Computed values

formula; space group; case; method; remark; result; measured
In₂Cu₂AgNi; No. 187; -; PBEsol; -; electronic DOS in a window of about ±0.2 eV centered on the Fermi energy 0.329 states/eV per atom; -
GaSb; -; -; r2SCAN; -; calculated direct gap Eg,dir 0.480 eV; band gap 0.73 eV (zincblende, 300 K)
AlPd₂Mn; No. 225; constrained to the MnCu₂Al lattice; PET-OMat-S (machine-learned potential); without LO-TO splitting; highest optical phonon frequency at Γ 318 cm-1; -
Ni₇FePt₆; No. 123; -; r2SCAN; -; calculated electronic band gap 0.00 eV; -